Calculated properties

compound, case, theory, shortest Cu-Cu distance within the cluster [Å], shortest distance to a surface O atom [Å], net Bader charge on the cluster [e], net Hirshfeld spin moment on the cluster [μB], adhesion energy against the free cluster frozen in this shape (positive if bound) [eV]
cluster of 2 Cu atoms on the bare monoclinic WO3(001) surface, most stable 3D or vertical isomer, r²SCAN+rVV10, 2.19, 1.81, 0.48, 0.6, 1.76